DFT (PBEsol) gives YAgTe$_2$ in P$\bar{3}$m1, no. 164 a mean atomic volume of 27 Å³/atom.